First-principles data

r²SCAN+rVV10 gives amorphous Ge$_{0.48}$Te$_{0.29}$Se$_{0.23}$ (remark: a learned potential made the glass) an optical relative permittivity ε$_{opt}$ of 16.1 and a static dielectric constant (electronic + ionic) of 29.8.

r²SCAN+rVV10 predicts that amorphous B60Li25Si15 oxide (remark: a learned potential made the glass) has an optical relative permittivity ε$_{opt}$ of 2.31 and a static dielectric constant (electronic + ionic) of 4.82.

r²SCAN+rVV10 predicts that amorphous silicon boron oxynitride (Si$_{0.53}$B$_{0.47}$O$_{0.775}$N$_{0.66}$) (remark: a learned potential made the glass) has an optical relative permittivity ε$_{opt}$ of 2.82 and a static dielectric constant (electronic + ionic) of 5.04.

r²SCAN+rVV10 gives amorphous Si43N27H21C9 at 2.401 g/cm³ (remark: a learned potential made the glass) an optical relative permittivity ε$_{opt}$ of 6.25 and a static dielectric constant (electronic + ionic) of 9.54.

r²SCAN+rVV10 predicts that amorphous Si54Al31P15 oxide (remark: a learned potential made the glass) has an optical relative permittivity ε$_{opt}$ of 2.23 and a static dielectric constant (electronic + ionic) of 4.39.

r²SCAN+rVV10 gives amorphous Zr$_{0.31}$Ti$_{0.28}$Al$_{0.26}$Hf$_{0.15}$O$_{1.87}$ (remark: a learned potential made the glass) an optical relative permittivity ε$_{opt}$ of 4.40 and a static dielectric constant (electronic + ionic) of 20.3.

r²SCAN+rVV10 gives amorphous silicon-carbon-hydrogen (22 at.% Si, 46 at.% C and 32 at.% H, ρ = 2.333 g/cm³) (remark: a learned potential made the glass) an optical relative permittivity ε$_{opt}$ of 5.47 and a static dielectric constant (electronic + ionic) of 7.43.

r²SCAN+rVV10 predicts that amorphous In$_{0.51}$Sn$_{0.29}$Zn$_{0.12}$Ge$_{0.08}$O$_{1.63}$ (remark: a learned potential made the glass) has an optical relative permittivity ε$_{opt}$ of 4.27 and a static dielectric constant (electronic + ionic) of 14.8.